(100) PdNiP surface (space group #129), 14.3-Å-thick slab by GGA-PBEsol -> vacuum work function 5.15 eV
Fe4Co3Pd (space group I41/amd), (110) surface, 10.2 Å film by r²SCAN -> vacuum work function 4.79 eV
(001) RuIr surface (space group #51), 18.8-Å-thick slab by DFT-LDA -> vacuum work function 5.66 eV
Ag3Te (space group P63/mmc), (11-20) surface, 9.2 Å film by r²SCAN -> vacuum work function 4.70 eV
(100) Y4ZnGa3 surface (space group #44), 6.0-Å-thick slab by HSE -> vacuum work function 3.10 eV
Ni3GeSi2, film with its surfaces parallel to the (001) planes, ~8 Å thick ({101} of the parent tetragonal lattice), outermost Ni replaced by Pt by HSE12s -> vacuum work function 4.93 eV
(100) MoRuGe4 surface (space group #11), 18.9-Å-thick slab by DFT-LDA -> vacuum work function 4.79 eV
(001) CaPd4Ge2 surface (space group #136), 5.8-Å-thick slab by GGA-PBEsol -> vacuum work function 4.15 eV
(10-10) Ta2NbC3 surface (space group #164), 10.9-Å-thick slab by r²SCAN -> vacuum work function 4.22 eV
NbMo4 (space group Fmmm), (010) surface, 4.5 Å film by r²SCAN+SOC -> vacuum work function 4.48 eV
HfZrTiS6, Cl substituting for S (next to 2 Hf and 1 Zr) in a sheet, 8.33% Cl by DFT-LDA (remark: doubtful) -> vacuum work function 5.57 eV
(001) Hf2Sb surface (space group #139), 18.9-Å-thick slab by HSEsol -> vacuum work function 4.25 eV